r²SCAN predicts that Pb<sub>Sn</sub> in Sn<sub>2</sub>CuNi in P-3m1 (1 in 18) has a lattice constant a of 4.027 Å, a lattice constant c of 5.071 Å, a mean distance from the doped site to its 6 nearest neighbours of 2.700 Å and a change in volume per atom of 0.586 %. r2SCAN+D3(BJ) gives W<sub>2</sub>Nb<sub>2</sub>S<sub>7</sub>Te in Cm a lattice constant a of 25.97 Å, a lattice constant b of 3.240 Å and a lattice constant c of 5.724 Å. r²SCAN predicts that Ni3Sn-type InTi<sub>3</sub> has a lattice constant a of 5.901 Å and a lattice constant c of 4.775 Å. When InTi3 (P63/mmc) is measured, a = 5.85 Å (Ni3Sn type). r²SCAN gives Cu substituting for Pd in MgPdNiIn in F-43m (25% Cu) a lattice constant a of 6.271 Å, a mean distance from the doped site to its 8 nearest neighbours of 2.695 Å and a change in volume per atom of -0.995 %. r²SCAN predicts that CuPt<sub>2</sub>Ti in P4/mmm has a lattice constant a of 3.242 Å and a lattice constant c of 5.511 Å. r²SCAN predicts that Ni substituting for Pt (site 1 of 5) in WPt14Pd in P4/mmm (1 in 28) has a lattice constant a of 5.568 Å, a lattice constant c of 7.811 Å, a mean distance from the doped site to its 12 nearest neighbours of 2.752 Å and a change in volume per atom of -0.698 %. r²SCAN gives Co4Pt5Cu in P4/mmm a lattice constant a of 2.692 Å and a lattice constant c of 18.45 Å. r²SCAN predicts that Zn<sub>Cu</sub> in AlCuRh<sub>2</sub> in Fm-3m (1 in 8) has a lattice constant a of 5.923 Å, a mean distance from the doped site to its 8 nearest neighbours of 2.568 Å and a change in volume per atom of 0.234 %. r²SCAN predicts that Si<sub>O</sub> (next to 3 Ga) in indium gallium zinc oxide (InGaZnO<sub>4</sub>) in R3m (1 in 28) has a lattice constant a of 3.325 Å, a lattice constant c of 26.48 Å, a mean distance from the doped site to its 3 nearest neighbours of 2.064 Å and a change in volume per atom of 3.293 %. r²SCAN predicts that Al<sub>2</sub>Pd<sub>5</sub> in C2/c has a lattice constant a of 12.55 Å, a lattice constant b of 4.550 Å, a lattice constant c of 7.215 Å, a density of 9.526 g/cm³, a mean distance to the nearest neighbour of 2.539 Å and a β of the conventional cell of 97.15 °. PBEsol gives ZnCd<sub>3</sub>S<sub>4</sub> in Cm a lattice constant a of 6.979 Å, a lattice constant b of 4.032 Å, a lattice constant c of 13.49 Å, a density of 4.716 g/cm³, a mean distance to the nearest neighbour of 2.446 Å and a mean distance from Zn to its 4 nearest neighbours of 2.391 Å. r²SCAN gives Bi<sub>Sn</sub> in SnCrO<sub>2</sub> in P6<sub>3</sub>/mmc (1 in 8) a lattice constant a of 3.071 Å, a lattice constant c of 13.13 Å, a mean distance from the doped site to its 2 nearest neighbours of 2.340 Å and a change in volume per atom of 1.168 %. r²SCAN predicts that AuCu2InS4 in I-42m has a lattice constant a of 5.434 Å and a lattice constant c of 11.04 Å. r²SCAN predicts that Mo<sub>Sn</sub> in δ-SnAu (1 in 16) has a lattice constant a of 4.338 Å, a lattice constant c of 5.611 Å and a change in volume per atom of -0.768 %. r²SCAN gives Ag<sub>Cu</sub> in Cu<sub>3</sub>Na<sub>2</sub>KP<sub>2</sub> in R-3m (1 in 12) a lattice constant a of 5.294 Å, a mean distance from the doped site to its 2 nearest neighbours of 2.430 Å and a change in volume per atom of 1.510 %. r²SCAN predicts that Ag<sub>Pd</sub> in Pd<sub>2</sub>CoFeP<sub>2</sub> in P-4m2 (1 in 8) has a lattice constant a of 3.622 Å, a lattice constant c of 5.786 Å, a mean distance from the doped site to its nearest neighbour of 2.414 Å and a change in volume per atom of 1.102 %.